We ran PBE+D3 on a nanosheet of BiSbTe3 in P2/m (2-layer) and found that its computed E_gap is 0.5 eV.